Calculated properties

Formula  Space group  measured  Theory  Result
TiO  P63/mmc  TiO (phase not stated): density 4.95 g/cm³ (298 K)  r2SCAN+U  mass density 5.31 g/cm³; formation energy with respect to competing phases 101 meV/atom
rhombohedral Co4 Ge3 Sb6 Te3  R-3, #148  -  DFT (r2SCAN)  mass density 7.38 g/cm³; formation energy with respect to competing phases 9 meV/atom; cohesive energy 3.42 eV/atom
trigonal As2 Nb3 Te2  P-3m1, #164  -  optB86b-vdW  mass density 7.60 g/cm³; formation energy with respect to competing phases 50 meV/atom; density of states at the Fermi level 0.64 per eV per atom
trigonal As2 Mg1 Zn2  P-3m1, #164  -  DFT (r2SCAN)  mass density 5.33 g/cm³; formation energy with respect to competing phases -20 meV/atom; cohesive energy 2.51 eV/atom
LiNiAsO4  Pnma  -  r2SCAN+U  mass density 4.59 g/cm³; formation energy with respect to competing phases 5 meV/atom
triclinic As4 Li2 Na3 Nb1 Ni1 Sr1  P1, #1  -  r2SCAN+rVV10  mass density 4.16 g/cm³; formation energy with respect to competing phases 38 meV/atom; cohesive energy 3.45 eV/atom
hexagonal As3 H3 Si5  P6_3, #173  -  DFT (r2SCAN)  mass density 2.45 g/cm³; cohesive energy 3.57 eV/atom
trigonal Cu3 S6 Sc2 Y1  P31m, #157  -  DFT (r2SCAN)  mass density 4.14 g/cm³; formation energy with respect to competing phases 7 meV/atom; cohesive energy 4.99 eV/atom
hexagonal Ge1 Mn2  P-62m, #189  -  DFT (r2SCAN)  mass density 7.16 g/cm³; formation energy with respect to competing phases 4 meV/atom; cohesive energy 3.62 eV/atom; density of states at the Fermi level 0.44 per eV per atom
rhombohedral Ca2 Ni15 Sb2  R-3m, #166  -  DFT (r2SCAN)  mass density 7.89 g/cm³; formation energy with respect to competing phases 228 meV/atom; cohesive energy 4.15 eV/atom; density of states at the Fermi level 0.86 per eV per atom
tetragonal As1 Ge2 O6  P4_2/mnm, #136  -  DFT (r2SCAN)  mass density 5.93 g/cm³; formation energy with respect to competing phases 174 meV/atom; cohesive energy 4.53 eV/atom; density of states at the Fermi level 0.20 per eV per atom
rhombohedral Bi4 Ge3 S6 Se6  R3c, #161  -  DFT (r2SCAN)  mass density 5.81 g/cm³; formation energy with respect to competing phases 65 meV/atom; cohesive energy 3.18 eV/atom
tetragonal La1 O2  I4/mmm, #139  -  DFT (r2SCAN)  mass density 5.96 g/cm³; formation energy with respect to competing phases 254 meV/atom; cohesive energy 6.09 eV/atom; density of states at the Fermi level 0.21 per eV per atom
monoclinic Mn3 Pd2 Rh1  C2/m, #12  -  DFT (r2SCAN)  mass density 9.18 g/cm³; formation energy with respect to competing phases 11 meV/atom; cohesive energy 4.39 eV/atom; density of states at the Fermi level 0.45 per eV per atom
monoclinic F6 Ge1 N2 O8 S2  P2_1/c, #14  -  rev-vdW-DF2  mass density 2.55 g/cm³; formation energy with respect to competing phases 17 meV/atom
EuTa2WS6  Amm2  -  DFT (r2SCAN)  mass density 7.06 g/cm³; formation energy with respect to competing phases 15 meV/atom; cohesive energy 5.78 eV/atom
hexagonal Al9 Co2 Sr1  P6/mmm, #191  density 3.49 g/cm³ (single crystal, measured density)  DFT (r2SCAN)  mass density 3.58 g/cm³; formation energy with respect to competing phases -53 meV/atom; cohesive energy 4.03 eV/atom; density of states at the Fermi level 0.13 per eV per atom
Cu3Au-type MnNi3  -  -  DFT (r2SCAN)  mass density 8.59 g/cm³; formation energy with respect to competing phases -33 meV/atom; cohesive energy 4.50 eV/atom; density of states at the Fermi level 0.44 per eV per atom
rhombohedral B2 O1 S2  R-3m, #166  -  rev-vdW-DF2  mass density 2.62 g/cm³; formation energy with respect to competing phases 7 meV/atom
Co2Pt  Pnma  -  DFT (r2SCAN)  mass density 13.82 g/cm³; formation energy with respect to competing phases 40 meV/atom; cohesive energy 5.10 eV/atom; density of states at the Fermi level 0.74 per eV per atom
tetragonal Co2 Ni2 Pt1  I4/mmm, #139  -  DFT (r2SCAN)  mass density 12.13 g/cm³; formation energy with respect to competing phases 81 meV/atom; cohesive energy 4.90 eV/atom; density of states at the Fermi level 0.70 per eV per atom
KTaWSi4N8  Pmc21  -  DFT (r2SCAN)  mass density 5.87 g/cm³; formation energy with respect to competing phases 22 meV/atom; cohesive energy 6.07 eV/atom
triclinic Ba1 Cr1 O7 P2  P-1, #2  -  r2SCAN+U  mass density 4.12 g/cm³; formation energy with respect to competing phases 37 meV/atom
monoclinic O4 Ti1 Zr1  C2/c, #15  O4 Ti1 Zr1 (orthorhombic, Pbcn): density 5.15 g/cm³ (theoretical density from unit cell)  r2SCAN+rVV10  mass density 5.33 g/cm³; formation energy with respect to competing phases -11 meV/atom; cohesive energy 7.32 eV/atom